{"compound": "Ni2PbGa2", "space_group": "P63/mmc", "method": "HSE06", "calculated band gap [eV]": 0.00}
{"compound": "Cu3AuS2", "space_group": "R32", "system": "+4.5% uniaxial strain along [0001], other dimensions held", "method": "GGA-PBEsol", "calculated band gap [eV]": 1.05}
{"compound": "ordered Hf0.5Zr0.5Si2C3", "space_group": "Cm, #8", "method": "LDA", "calculated band gap [eV]": 0.39}
{"compound": "NiCoFe2Mn", "space_group": "Fmm2, #42", "system": "uniaxial [010] strain of +2%, laterally clamped", "method": "HSE12s", "calculated band gap [eV]": 0.00}
{"compound": "ordered SnS1.5Se0.5", "space_group": "P-1, #2", "method": "PBEsol0", "calculated band gap [eV]": 2.19}
{"compound": "ordered Nb2W2.5Mo0.5", "space_group": "P4/mmm, #123", "system": "-1.6% [100] uniaxial strain", "method": "r²SCAN", "calculated band gap [eV]": 0.00}
{"compound": "ScRb2SbSe4", "space_group": "P2/m, #10", "method": "DD-r²SCANH", "calculated band gap [eV]": 2.05}
{"compound": "K2NiF4-type barium orthostannate", "system": "[110], [001] shear strain component = +3%", "method": "HSE06", "calculated band gap [eV]": 4.44}